According to TPSS, Hf2Ti2O (#164) has a formation enthalpy of -1.0 eV per atom.
According to r²SCAN, Co3NiSi2 (#115) has a lattice parameter along the a axis of 3.694 Å, a c of 5.226 Å, a theoretical density of 6.790 g/cm³, a mean distance to the closest neighbouring atom of 2.258 Å and an average nearest-neighbor distance around Co (CN = 4) of 2.258 Å.
According to PBEsol+DMFT, Zr2VRe (R-3m) has a calculated band-gap energy of 0.0 eV.
According to PBEsol, ordered Sc0.5In0.5N (#115) (-0.75% uniaxial strain along [001]) has a strain energy E_s of 0.190 meV/atom and a uniaxial stress (tension positive) of -0.489 GPa.
According to PBEsol, ordered AlAs0.4Sb0.6 (#44) has a cell volume per atom of 26 Å³/atom.
According to r²SCAN, BaAuSi (#194) has an electronic DOS in a window of about ±0.2 eV centered on the Fermi energy of 0.672 states/eV per atom, a directionally averaged bare plasma frequency of 4.616 eV, a basal-plane Drude plasma energy ħω_p of 5.534 eV, a Drude plasma energy ħω_p along the c axis of 1.633 eV, a direction-averaged resistivity scaling figure of merit (ρ_0λ) of 15.51 10⁻¹⁶ Ω m² and a basal-plane ρλ of 11.25 10⁻¹⁶ Ω m².
At the SOGGA11 level, InBiO4 (P2/c) (+3% biaxial strain in the (001) plane) shows a strain energy E_s of 12.01 meV/atom and a mean in-plane normal stress in the tension-positive convention of 4.891 GPa.
According to GFN1-xTB (tight binding), SnC6Si (P3m1) has an electronic DOS in a window of about ±0.2 eV centered on the Fermi energy of 0.224 states/eV per atom, a stiffness matrix element C11 of 494.3 GPa, a stiffness matrix element C12 of 97.99 GPa, a stiffness matrix element C13 of 198.3 GPa, a stiffness matrix element C33 of 556.0 GPa and a stiffness matrix element C44 of -61.32 GPa.
According to SevenNet-l3i5 (machine-learned potential), ZnWN2 (#194) (-2.25% biaxial strain in the (10-10) plane) has a cell volume per atom of 10 Å³/atom.
According to r2SCAN-L, ordered In0.875Al0.125 (#225) (remark: doubtful) has an electronic DOS in a window of about ±0.2 eV centered on the Fermi energy of 0.478 states/eV per atom.
At the HSE06 level, GaAsS3Se (#1) shows a calculated band-gap energy of 2.5 eV.
At the LDA level, TiCd2 (#191) shows a cell volume per atom of 18 Å³/atom.
At the HSE06 level, Sr3CaHg8 (Cm) (remark: doubtful: the reference from which the result counts may be unsound) shows a ΔH_mix relative to CaHg2 (Imma) and SrHg2 (Imma) of 6.694 meV/atom.
According to PET-OMat-S (machine-learned potential), LiNbO3-type magnesium metasilicate (at 1.5 GPa) has a mean phonon thermal conductivity κ_ph at a temperature of 300 K of 16.21 W/m-K, a κ_ph(300 K) perpendicular to the c axis of 16.64 W/m-K, a lattice thermal conductivity parallel to c (300 K) of 15.35 W/m-K and a lattice thermal conductivity (κ_xx + κ_yy + κ_zz)/3 at 300 K with one isotope per element of 16.43 W/m-K. Experimentally, MgSiO3 (enstatite, Pbca) at ambient pressure has a thermal conductivity of 4.34 W/(m K) (293 K).
At the PBEsol level, AlNiCu (#99) shows an electronic DOS in a window of about ±0.2 eV centered on the Fermi energy of 0.504 states/eV per atom, a stiffness matrix element C11 of 159.7 GPa, a stiffness matrix element C12 of 174.9 GPa, a stiffness matrix element C13 of 136.9 GPa, a stiffness matrix element C33 of 215.2 GPa and a stiffness matrix element C44 of 112.0 GPa.
At the r2SCAN+D3(BJ) level, InTe (indium monotelluride) (#166) (remark: without LO-TO splitting) shows a highest phonon wavenumber at q = 0 (without LO–TO splitting) of 206 cm^-1.